{"formula": "Sn₄Ge₂S₃Te₃", "sg": "No. 6", "case": "neutral Sn on the Te site (next to 6 Sn), 24-atom cell, from the pure elements", "xc": "r2SCAN meta-GGA", "defect formation energy [eV]": 1.40}
{"formula": "Na2NiCrF7", "sg": "Imma", "case": "neutral F vacancy (next to 1 Cr), 44-atom cell", "xc": "r2SCAN meta-GGA", "remark": "not the ground state", "net spin moment of the cell [μB]": 21, "largest spin moment on one atom [μB]": 3.137}
{"formula": "ScGeSe", "sg": "No. 129", "xc": "r2SCAN+SOC", "density of states within about 0.4 eV of the Fermi level [states/eV per atom]": 0.352}
{"formula": "Co2PdNi", "sg": "P-6m2", "case": "(11-20) surface, 6.4 Å film", "xc": "EAM (force field)", "surface energy [J/m²]": 1.94}